P2Sr(11-1) slab [P21/c], outermost layer P, subsurface P and Sr
functional: DFT (r2SCAN)
outward shift δz of outer P atoms with respect to mid-slab: -1.04 angstrom

stannous oxide (SnO) [P4/nmm], Be diffusing interstitially, tetragonal, +2 charge state
functional: DFT (r2SCAN)
migration energy in the (0 0 1) plane: 0.88 eV
three-dimensional diffusion barrier (upper limit): 2.09 eV

CaGa2Ru [Pnma], neutral vacancy on the Ca sublattice, Ca-rich
functional: DFT (r2SCAN)
E_form: 2.7 eV

parkerite (Bi2Ni3S2), (111) surface plane, outermost layer S, subsurface Ni
functional: DFT (r2SCAN)
E_vac − EF: 4.5 eV

BaCaMgO8Si2Sr(11-20) slab [P3m1], outermost layer 2 O, subsurface BaSrCaMgSi2O4, from the bulk band edges
functional: DFT (r2SCAN)
ionization energy: 6.3 eV

AlGePSr2 [P21/m], Li substituting for Sr, site 2e at 0.18 0.25 0.4
functional: DD-RSH-CAM
(0/-) thermodynamic transition level above the valence band edge: 0.00 eV
(0/-) thermodynamic transition level below the conduction band edge: 0.67 eV

CMoTa(110) slab [P4/nmm], outermost layer CMoTa, subsurface CMoTa
functional: DFT (r2SCAN)
direction-averaged surface stress (tensile positive): 3.2 N/m

tetragonal potassium hydrogen difluoride, Cl substituting for F
functional: r2SCAN with HSE06 band edges
remark: further charges may be stable
emission linewidth at 300 K for electron capture by the +2 charge state: 1.47 eV

La5Pt2(001) slab [C2/c], outermost layer LaPt, subsurface La
functional: DFT (r2SCAN)
E_surf: 0.9 J/m^2

molysite (FeCl3) [R-3], (10-17) surface, ending in Cl over Fe, from the bulk band edges
functional: r2SCAN+U+rVV10
electron affinity (EA): 6.1 eV

C2DyKO6(11-1) slab [C2/c], outermost layer O (out of CO2), subsurface CO (out of CO2) and K, from the bulk band edges
functional: DFT (r2SCAN)
remark: 4f levels left out
ionization energy: 6.8 eV

Au2Ge2Sr [I4/mmm], Au diffusing interstitially, path: the easiest
functional: r2SCAN on a learned potential's paths
migration barrier Em: 0.25 eV

GeO8Sn3 [Immm], hole self-trapping
functional: DFT (r2SCAN)
self-trapping energy: 0.24 eV
level position above the VBM: 1.23 eV
lattice deformation energy: 0.99 eV
hopping barrier: 0.24 eV

Al2GeHf(001) slab [I4/mmm], outermost layer HfGe, subsurface 2 Al and, on the other side, outermost layer 2 Al, subsurface HfGe
functional: DFT (r2SCAN)
mean surface excess energy per unit area: 1.28 J/m^2
mean direction-averaged surface stress (tensile positive): 2.6 N/m

Os2Zr(10-10) slab [P63/mmc], outermost layer Zr2Os, subsurface 2 Os
functional: DFT (r2SCAN)
E_surf: 2.9 J/m^2

K2Ni3S4(001) slab [Fddd], outermost layer K, subsurface 2 S
functional: DFT (r2SCAN)
outward shift δz of outer K atoms with respect to mid-slab: -0.05 angstrom

CsTe3TmZn [Cmcm], vanadium substituting for Zn, in the growth that favours it most
functional: r2SCAN+rVV10 with HSE06 band edges
E_form (EF at midgap): 0.72 eV

Au2Ti(110) slab [I4/mmm], outermost layer Au2Ti, subsurface Au2Ti
functional: DFT (r2SCAN)
outward shift δz of outer Au atoms with respect to mid-slab: 0.07 angstrom
outward shift δz of outer Ti atoms with respect to mid-slab: -0.10 angstrom

zinc-blende gallium(III) arsenide, O substituting for As adjacent to Si substituting for As
functional: DFT (r2SCAN)
remark: the host may rearrange around O_As–Si_As(-2); the host may rearrange around O_As(-1)
binding energy for (O_As–Si_As)′′ from O_As′ + Si_As′ (energy cost of separating the pair): -0.10 eV

BiO2Pr2(001) slab [I4/mmm], outermost layer a half-occupied layer of Bi, subsurface Pr
functional: DFT (r2SCAN)
E_surf: 1.0 J/m^2

cuprite (copper(I) oxide), vacancy on the O sublattice adjacent to interstitial H
functional: DFT (r2SCAN)
remark: the atom fills the vacancy
metastable (+/0) thermodynamic transition level above the valence band edge: 0.25 eV

barium metaniobate (BaNb2O6) [Pmma], (010) surface plane, outermost layer a half-occupied layer of BaO2, subsurface Nb2O4, from the bulk band edges
functional: DFT (r2SCAN)
ionization energy: 5.7 eV

O2RbTm [R-3m]
functional: r2SCAN with HSE06 band edges
remark: only lower bounds
p-type limit of EF − EV: 0.36 eV
n-type Fermi-level limit below the conduction band edge: 1.46 eV

Cr3Cu2GeS8(10-11) slab [R-3m], outermost layer Cr, subsurface Cu and, on the other side, outermost layer Cu, subsurface 4 S
functional: DFT (r2SCAN)
mean surface excess energy per unit area: 0.96 J/m^2
mean direction-averaged surface stress (tensile positive): -0.3 N/m

KTP-type rubidium titanyl phosphate, vacancy on the O sublattice, site 4a at 0.22 0.55 0.68
functional: r2SCAN with HSE06 band edges
remark: further charges may be stable
number of unpaired spins in charge state +2: 0.00
number of unpaired spins in charge state +1: 1

Ba4Fe3Se10(011) slab [P21/c], outermost layer Ba, subsurface Se, from the bulk band edges
functional: r2SCAN+rVV10
ionization energy: 4.5 eV

Al4Co2Mn(0001) slab [R-3m], outermost layer Al, subsurface Co
functional: DFT (r2SCAN)
direction-averaged surface stress (tensile positive): 1.2 N/m

CaIn5O8(110) slab [F-43m], outermost layer a half-occupied layer of O, subsurface a half-occupied layer of In, a half-occupied layer of O and CaIn3O4
functional: DFT (r2SCAN)
E_surf: 1.1 J/m^2

Sb2(SO4)3 [P21/c], F on O's site, site 4e at 0.09 0.55 0.24
functional: r2SCAN with HSE06 band edges
(+/-) thermodynamic transition level above the valence band edge: 2.66 eV
(+/-) thermodynamic transition level below the conduction band edge: 2.92 eV

Ge2Ir2Ta(010) slab [Pnnm], outermost layer Ta, subsurface IrGe
functional: DFT (r2SCAN)
E_vac − EF: 3.9 eV

O4SnTi [I41md], Cr substituting for Sn
functional: r2SCAN with HSE06 band edges
number of unpaired spins in charge state +2: 0.00
number of unpaired spins in charge state +1: 1
number of unpaired spins in charge state 0: 2
number of unpaired spins in charge state -1: 3

Zr2Te [Pnma], (001) surface, ending in half a plane of Zr over Te
functional: DFT (r2SCAN)
E_surf: 1.3 J/m^2